Simulation summary

compound; space group; system; functional; result
Sc8In2AlGa; Imm2; (100) biaxial strain, ε = +4.5%; r²SCAN; "electronic density of states near the Fermi level (within about 0.4 eV) 1.074 states/eV per atom; total energy per atom referenced to zero strain 30.30 meV atom⁻¹; average in-plane stress (σxx + σyy)/2 (tensile > 0) 4.269 GPa"
Mo2As2P; Imm2; Imm2 order with 10% unlike pairs; MVS; electronic density of states near the Fermi level (within about 0.4 eV) 0.257 states/eV per atom